Computed values

* an adatom of Si on free-standing monolayer 2H-MoSe2: DFT-HSE06 (remark: the same atoms are lower as another defect; not checked against measurements) binding energy of the free neutral atom to the sheet (positive if bound) 1.03 eV
* W/2H-WS2 (adatom on a free-standing monolayer, εxx = εyy = +2%): DFT-HSE06 (remark: the same atoms are lower as another defect; not checked against measurements) binding energy of the free neutral atom to the sheet (positive if bound) 1.59 eV
* interstitial selenium atom inside an isolated WSe2 monolayer (2H polytype) with both in-plane lattice constants expanded by 4%: DFT-HSE06 (remark: the same atoms are lower as another defect; not checked against measurements) binding energy of the free neutral atom to the sheet (positive if bound) -1.49 eV
* an adatom of Au on free-standing monolayer 1T-PtSe2: rev-vdW-DF2 (remark: not checked against measurements) binding energy of the free neutral atom to the sheet (positive if bound) 1.46 eV
* Bi adsorbed on free-standing monolayer 1T-PtS2: DFT-HSE06 (remark: depends on the cell's size; not checked against measurements) binding energy of the free neutral atom to the sheet (positive if bound) 0.50 eV
* single C atom adsorbed on suspended single-layer black phosphorus: r²SCAN+rVV10 (remark: the same atoms are lower as another defect; not checked against measurements) binding energy of the free neutral atom to the sheet (positive if bound) 4.66 eV
* an adatom of H on free-standing monolayer MoS2 (2H) under 4% biaxial tension: r²SCAN+rVV10 (remark: depends on the cell's size; not checked against measurements) binding energy of the free neutral atom to the sheet (positive if bound) 1.17 eV
* Pd adsorbed on free-standing monolayer 1T-HfS2: DFT-HSE06 (remark: not checked against measurements) binding energy of the free neutral atom to the sheet (positive if bound) 2.73 eV
* adatom of H on the Se face on free-standing monolayer WSSe (Janus 2H): r²SCAN+rVV10 (remark: the same atoms are lower as another defect; not checked against measurements) binding energy of the free neutral atom to the sheet (positive if bound) 0.34 eV
* Fe interstitial impurity inside a free-standing octahedral (1T) SnS2 monolayer: rev-vdW-DF2 (remark: the same atoms are lower as another defect; not checked against measurements) binding energy of the free neutral atom to the sheet (positive if bound) 3.74 eV
* freestanding monolayer β-antimonene with one adsorbed Sb atom: rev-vdW-DF2 (remark: depends on the cell's size; not checked against measurements) binding energy of the free neutral atom to the sheet (positive if bound) 1.64 eV
* an adatom of Cl on free-standing monolayer 2H-MoTe2: DFT-HSE06 (remark: not checked against measurements) binding energy of the free neutral atom to the sheet (positive if bound) 1.09 eV